DFT results

We ran r2SCAN+SOC on the (101) surface plane of Sc5Ru4In in No. 123 (t_film = 9.4 Å) and found that its surface energy σ is 2.08 J/m2. When Rb substituting for Ba in BaAg2BiAs in P4/nmm (1 in 8) is calculated with DFT-LDA (remark: doubtful: it includes the strain energy of another functional's geometry), the energy of substitution is 1.69 eV. When Ba3Hf2MnO9 in No. 164 is calculated with sX-LDA, the calculated width of the largest electronic gap close to E_F is 2.634 eV, the calculated highest occupied to lowest unoccupied eigenvalue gap is 2.634 eV and the largest atomic spin magnetic moment is 3.615 Bohr magnetons. When the neutral point defect Ge_Ni (next to 2 Ge, 4 Ni and 4 Si) in Ni3GeSi2 in No. 11 (24 atoms per supercell) is calculated with HISS, the density of electronic states g(E) within roughly 0.4 eV on either side of the Fermi level is 0.240 states/eV per atom. We ran HSEsol on the point defect Sn_Ta in barium cobalt tantalate (Ba3CoTa2O9) in No. 164 (1-in-4 replacement) (remark: doubtful) and found that its calculated width of the largest electronic gap close to E_F is 0.847 eV. When the (110) surface plane of TiNb in No. 129 (t_film = 6.9 Å) is calculated with OFR2, the density of electronic states g(E) within roughly 0.2 eV on either side of the Fermi level is 1.657 states/eV per atom. We ran GGA-PBEsol on the (100) surface plane of La3Cu2Sn2 in No. 71 (t_film = 6.6 Å) and found that its net magnetization is 0.05 μ_B/atom. We ran r²SCAN on the point defect Pt_Ti (site 1 of 2) in Ti2Si2MoC5 in No. 156 (1-in-8 replacement) and found that its density of electronic states g(E) within roughly 0.4 eV on either side of the Fermi level is 0.244 states/eV per atom.